First-principles data

## CoBO₃ (C2/c)
DFT (r2SCAN) results
net magnetization: 0.0 Bohr magnetons per atom

## LiBeCr(PO₄)₂ (P3)
r2SCAN+U results
remark: the magnetic order is undecided
net magnetization: 0.2 Bohr magnetons per atom

## zirconium tungsten oxide (ZrW₂O₈) (C2/m)
DFT (r2SCAN) results
net magnetization: 0.0 Bohr magnetons per atom

## Co-Ni-Pd compound CoNi₂Pd (P4/mmm)
DFT (r2SCAN) results
net magnetization: 1.0 Bohr magnetons per atom

## tantalum vanadium oxide (TaVO₅) (Pnma)
r2SCAN+U+rVV10 results
net magnetization: 0.0 Bohr magnetons per atom

## indium hafnium tantalum oxide (InHfTaO₆) (P4₂nm)
DFT (r2SCAN) results
net magnetization: 0.0 Bohr magnetons per atom

## SrCu₂SiTe₄ (I-42m)
r2SCAN+rVV10 results
net magnetization: 0.0 Bohr magnetons per atom

## AlBP₂ (I-42d)
r2SCAN+rVV10 results
net magnetization: 0.0 Bohr magnetons per atom

## iron rhodium aluminum silicide (Fe₄RhAlSi₄) (P4mm)
DFT (r2SCAN) results
net magnetization: 0.0 Bohr magnetons per atom

## Ta₂O₃F₃ (Pmmn)
DFT (r2SCAN) results
net magnetization: 0.0 Bohr magnetons per atom

## Mg-Pb compound MgPb₂ (P-3m1)
DFT (r2SCAN) results
net magnetization: 0.0 Bohr magnetons per atom

## aluminum hafnium sulfide (AlHf₃S₆) (I4₁/amd)
r2SCAN+rVV10 results
net magnetization: 0.0 Bohr magnetons per atom